r2SCAN run on HfTiVMoO8 in P2, monoclinic (remark: doubtful: it includes the strain energy of another functional's geometry) finished: formation energy = -2.92 eV/atom
r2SCAN+SOC run on ThCu2H2 in P6/mmm, hexagonal, neutral H vacancy defect, 30-atom cell, chemical potentials of the pure elements (remark: doubtful: it includes the strain energy of another functional's geometry) finished: formation energy = 0.40 eV
PBEsol run on tetragonal ZrO2, F on the O site, 1 out of 16 finished: substitution energy = 1.62 eV
PBE run on CdSnSb2, (11-20) thin film, ~7 Å thick, indexed on the ordered crystal's axes, outermost Sb replaced by As (remark: doubtful: the k-mesh, or the interpolation on it, may be too coarse) finished: density of states within about 0.2 eV of the Fermi level = 0.483 states/eV per atom